DFT results

LDA predicts that the (110) surface plane of GaRu4Y5 [No. 123] (film thickness 9.6 Å) (remark: doubtful) has a density of states within about 0.2 eV of the Fermi energy of 0.895 states/eV per atom.